Computed values

Compound; Space group; Method; Zn–Te nearest-neighbor distance [Å]; Cd–Te nearest-neighbor distance [Å]
rhombohedral CdZnTe2; R3m, No. 160; r2SCAN+rVV10; 2.63; 2.78